Simulation summary

Q: What does r²SCAN give for N_O in a-InGaZnO4 (where the removed O had bonds to Ga (1.85 Å), Zn (2.05 Å) and In (2.16 and 2.55 Å)) (remark: a learned potential made the glass; not checked against measurements, and a related check on crystals missed; the RPA puts such levels lower in energy; one site in one model)?
A: The (+/-) charge transition level below the CBM is 0.66 eV.